r²SCAN+rVV10 run on OH-covered SiO2 (101) surface (α-cristobalite model) with 4.9 (Si-O)3Si-OH groups per nm², etch step (*O)SiF3 + HF(g) + H2O(g) → *OH + H2O(g) + SiF4(g) (HF breaking the last Si-O back bond, with H2O as the proton's relay; once the site has reacted with 2 HF), surface area of 1.63 nm² per cell (remark: this method missed its lab check on barriers) finished: activation barrier (from an intermediate) = 0.86 eV, transition-state energy (relative to the separated reactants) = -0.53 eV, reverse barrier (from an intermediate) = 0.63 eV, overall barrier (largest rise from any state to a later one, desorption included) = 1.28 eV